Computed values

H_i close to the Ge(001)–HfO2 boundary (1.2 Å into the Ge from interface 2, the lower (001) face of Ge against HfO2, bonded to 1 O at charge +1, bonded to 1 O at charge -1) was studied in TASK (remark: one site in one model; a metastable level in HSE06; includes a wider rearrangement of the stack; the H stays a proton, with its electrons on the stack's own atoms; its depth differs with its charge; the same calculation in HSE06 missed its lab check), where its 0/-1 CTL with respect to the VBM of Ge equals 0.66 eV.

an O-vacancy center plus extra H in the near-interface region of the GeO2/Ge(001) structure (0.4 angstroms inside the GeO2 (amorphous) from interface 1) was studied in HISS (remark: one site in one model; one charge is only metastable; the passivant doesn't stay bonded at the defect; the same calculation in HSE06 missed its lab check), where its +3/+2 CTL with respect to the VBM of Ge equals -0.32 eV, its +3/+1 CTL with respect to the VBM of Ge equals -0.88 eV and its +2/+1 CTL with respect to the VBM of Ge equals -1.44 eV.